* Y0.7Ga0.3O1.5 gate dielectric on Ge: DFT (r2SCAN) (remark: a learned potential made the glass; this method failed its lab check) ρ (insulator) 4.921 g/cm3, ε∞ of the gate dielectric 3.630
* InAs/In0.9375Al0.0625As0.625P0.375 interface, strained to GaSb (001): HSE06 + spin-orbit coupling Ec(In0.9375Al0.0625As0.625P0.375) - Ec(InAs) 0.253 eV, Ev(InAs) - Ev(In0.9375Al0.0625As0.625P0.375) 0.089 eV, calculated bandgap of InAs 0.263 eV, calculated bandgap of In0.9375Al0.0625As0.625P0.375 0.605 eV